[r²SCAN on r²SCAN+rVV10 geometries] a free-standing (100) film of 6 cation layers cut from monoclinic (P21/c) Hf0.5Zr0.5O2, Hf and Zr in alternate planes, with 1 H2O taken up on each face per 27 Å² cell (remark: not checked against measurements): relative energy ΔE taking the bulk m-phase (P21/c) and isolated H2O at 0 K as zero = 217.9 meV per cation